Simulation summary

## GdVO3 (Pnma), (100) surface, 11.2 Å film
r2SCAN results
remark: not the ground state
largest local magnetic moment (spin contribution): 6.780 Bohr magnetons

## pyrite-type GeN₂, W atom occupying a Ge lattice site, 1 in every 8 substituted
r2SCAN results
remark: doubtful
largest local magnetic moment (spin contribution): 1.089 Bohr magnetons

## Sn₂NiF₆ (P3̄, #147), (101̄0) slab, 15.2 Å thin film
HSE06 results
largest local magnetic moment (spin contribution): 1.802 Bohr magnetons

## Li₂AgMnCl₆ (P1, #1)
PBEsol results
largest local magnetic moment (spin contribution): 3.628 Bohr magnetons

## BaIrSbO₆ (P312, #149), (112̄0) slab, 8.0 Å thin film
HSE06 results
largest local magnetic moment (spin contribution): 0.594 Bohr magnetons

## Sr3TiFe2O9 (P-3m1)
HSEsol results
largest local magnetic moment (spin contribution): 3.599 Bohr magnetons

## Fe₆Ga₂N (P4/mmm, #123)
HSE12s results
largest local magnetic moment (spin contribution): 3.291 Bohr magnetons

## MnPt₂Se₆ (C2/m, #12), two-dimensional crystal, 2L
HLE16 results
largest local magnetic moment (spin contribution): 4.035 Bohr magnetons

## Cu₃Nb₂O₈ (P1̄, #2), Zn atom occupying a Nb lattice site, 1 in every 4 substituted
r2SCAN results
remark: not the ground state
largest local magnetic moment (spin contribution): 0.664 Bohr magnetons

## AgP₂VS₆ (P2/c, #13), two-dimensional crystal, 1 ML
rVV10 results
remark: not the ground state
largest local magnetic moment (spin contribution): 1.712 Bohr magnetons

## Ta₂MnSe₄ (P1̄, #2)
HISS results
largest local magnetic moment (spin contribution): 4.448 Bohr magnetons

## Mn₃O₄ (I4₁/a, #88)
r2SCAN results
largest local magnetic moment (spin contribution): 4.373 Bohr magnetons
expt.: Mn3O4 (hausmannite, I41/amd): ordered moment = 3.17 μB (for Mn, 29 K, octahedral B' site)

## Hf₂ZrV₂Se₁₀ (C2/m, #12), P atom occupying a Se lattice site (next to 2 Hf and 1 V), dopant: P, 5%
rVV10 results
largest local magnetic moment (spin contribution): 1.335 Bohr magnetons

## RbLiRuF₆ (P312, #149), (112̄0) slab, 7.9 Å thin film
HSE06 results
largest local magnetic moment (spin contribution): 2.144 Bohr magnetons

## Te₄O₉ (R3̄, #148), As atom occupying a Te lattice site (6-fold site), 1 in every 8 substituted
r2SCAN results
largest local magnetic moment (spin contribution): 0.061 Bohr magnetons

## Y₃MnAlS₇ (P6₃, #173)
LDA results
remark: not the ground state
largest local magnetic moment (spin contribution): 4.285 Bohr magnetons

## scheelite-type UGeO₄
MS-B86bl results
largest local magnetic moment (spin contribution): 1.964 Bohr magnetons

## FeCo2Ga (Fm-3m)
r2SCAN results
largest local magnetic moment (spin contribution): 2.962 Bohr magnetons

## RbVOBr₄ (C2, #5), neutral native Br interstitial, cell size N_atoms = 28
rVV10 results
remark: doubtful: differences from other cells or methods may come from unequal k-meshes, smearings or other settings
largest local magnetic moment (spin contribution): 0.347 Bohr magnetons

## MgVO₃ (Cmcm, #63)
LDA+U results
largest local magnetic moment (spin contribution): 0.742 Bohr magnetons

## InMnI₃, (110) surface slab, thickness t ≈ 8 Å (ordered-cell indices), Br substitution at the outermost I sites
HSE12 results
remark: doubtful: the result may have an error that comes from the set-up or the analysis
largest local magnetic moment (spin contribution): 4.482 Bohr magnetons

## Ba2FeTaO6 (Fm-3m)
AM05 results
remark: not the ground state
largest local magnetic moment (spin contribution): 3.939 Bohr magnetons

## KRhF₆ (R3̄m, #166), (112̄0) slab, 3.8 Å thin film
HSE06 results
largest local magnetic moment (spin contribution): 1.373 Bohr magnetons

## EuCrO4 (I41/amd)
r2SCAN results
largest local magnetic moment (spin contribution): 6.418 Bohr magnetons

## CsNiBr₃ (P6₃/mmc, #194)
r2SCAN results
largest local magnetic moment (spin contribution): 1.549 Bohr magnetons

## double perovskite Sc₂MnNiO₆, (0 1 0) slab, 10.7 Å thin film
r2SCAN results
remark: not the ground state
largest local magnetic moment (spin contribution): 2.684 Bohr magnetons

## FePd₂O₆ (P3̄1m, #162), two-dimensional crystal, 2L
r²SCAN+rVV10 results
remark: doubtful
largest local magnetic moment (spin contribution): 3.456 Bohr magnetons

## KCr₃S₅ (C2/m, #12), neutral Cr vacancy defect (site 4 of 4), cell size N_atoms = 36
HSE06 results
remark: not the ground state; doubtful: a reported test of magnetic order or of stability may not show what is said of it
largest local magnetic moment (spin contribution): 2.983 Bohr magnetons

## GdZnAsO (P4/nmm, #129)
PBEsol results
largest local magnetic moment (spin contribution): 6.833 Bohr magnetons

## FeBi₂ (I4/mcm, #140), (1 0 1) slab, 4.4 Å thin film
PBEsol results
remark: doubtful: the result may have an error that comes from the set-up or the analysis
largest local magnetic moment (spin contribution): 2.493 Bohr magnetons

## MoBiF₆ (R3̄, #148)
WC results
largest local magnetic moment (spin contribution): 2.403 Bohr magnetons

## Y₁₅RuO₂₄ (R3̄, #148)
PBEsol results
largest local magnetic moment (spin contribution): 0.708 Bohr magnetons